First-principles data

Compound	Space group	System	Theory	Remark	Result
amorphous Ga-Zn mixed oxide with a molar Ga-to-Zn ratio of 2:1	-	Ga atom (bonded to 4 O; 1.85 Å from the defect) at an O vacancy (charge +2; the missing O was bonded to 2 Ga and 1 Zn; nearest metals Ga at 1.9 Å, Ga at 2.0 Å, Zn at 2.0 Å, Zn at 3.2 Å and Ga at 3.3 Å)	HSE06 on r2SCAN geometries	such values missed their lab check; a learned potential made the glass; includes a lasting rearrangement of the glass	quadrupole coupling C_Q of ⁷¹Ga -16.0 MHz
single Nb_Co defect in the first atomic layer of CoSi₂(110) (Co/Si termination)	-	-	rev-vdW-DF2	this method missed its lab check on pure metals	substitution energy (Nb taken from solid Nb, Co returned to ferromagnetic solid Co) 1.10 eV
an O vacancy near the interface of amorphous La2O3 on amorphous HfO2	-	5.2 Å into the amorphous HfO2 from interface 2, at a site bonded to 3 Hf	DFT-HSE06	one site in one model	net spin moment (charge state -1) 1 μB; shortest distance across the vacancy, Hf-Hf (charge state -1) 3.18 Å; largest Hirshfeld spin of one atom, on Hf (charge state -1) 0.40 μB
α-Ga2O3 (R-3c) with Ti on 6.25% of the Ga sites (2.6×10²¹ cm⁻³)	-	periodic array of neutral dopants, at the undoped r2SCAN lattice, site symmetry 1, no spin-orbit coupling	HSE06 on r2SCAN geometries	not checked against measurements; another form is close in energy, and other methods may prefer it	share of the conduction band edge on Ti 0.7 %; spin splitting of the conduction band edge (minority minus majority) 0.011 eV
fluorinated α-Al2O3(0001), with 15.3 F per nm²	-	ligand transfer F* + TiCl4 → Cl* + TiFCl3, which hands Cl to a top Al atom (originally bonded to 3 O and 3 F; already with 1 Cl in place of as many F), 1.37 nm² cell	RPBE//r2SCAN+rVV10	r2SCAN+rVV10 missed its lab check on barriers; a higher saddle may lie on the way; a surface atom is also pulled from its site; the product has a lower form	overall barrier (largest rise from any state to a later one, desorption included) 1.58 eV
bixbyite In₂O₃	Ia3̄, No. 206	Ga(In)–Hf(In) center, charge state +1, on the In site with 6 O neighbors at 2.18 Å and the In site with 6 O neighbors at 2.13–2.23 Å	DFT-r2SCAN	such values missed their lab check	initial-state O 1s binding-energy shift from the perfect crystal (one atom 3.0 Å from the defect's centre) 0.38 eV; initial-state O 1s binding-energy shift from the perfect crystal (one atom 3.1 Å from the defect's centre) 0.28 eV; initial-state O 1s binding-energy shift from the perfect crystal (one atom 3.6 Å from the defect's centre) 0.40 eV; initial-state O 1s binding-energy shift from the perfect crystal (one atom 3.7 Å from the defect's centre, the lower in value of 2 sorts there) 0.39 eV; initial-state O 1s binding-energy shift from the perfect crystal (one atom 3.7 Å from the defect's centre, the higher in value of 2 sorts there) 0.46 eV; initial-state O 1s binding-energy shift from the perfect crystal (one atom 3.9 Å from the defect's centre, the lower in value of 2 sorts there) 0.21 eV
amorphous Ga-Zn mixed oxide with a molar Ga-to-Zn ratio of 1:5	-	Zn atom (bonded to 4 O and 1 H; to 4 O without the defect; 1.77 Å from the defect) at an O vacancy holding one H (charge -1; as H on metal; the missing O was bonded to 1 Ga and 3 Zn; nearest metals Ga at 1.7 Å, Zn at 1.8 Å, Zn at 2.3 Å, Zn at 2.6 Å and Zn at 3.1 Å)	LAK on r2SCAN geometries	such values missed their lab check; a learned potential made the glass; it may ionize in a larger cell; metals trap two of the electrons, and in HSE06 such forms are almost never as stable as charge +1; the sign means little, as η is near 1	quadrupole coupling C_Q of ⁶⁷Zn -23.9 MHz
Ag diffusion along the coincidence interface of Ir(111) with O-terminated α-quartz SiO₂(0001)	-	13:4 lattice match, 13.9° rotation, strains of -0.4% and -0.4% in SiO₂	RPBE	the same calculation in r2SCAN missed its lab check; an idealized interface	segregation energy from its most stable site in bulk Ir (negative if bound) -1.72 eV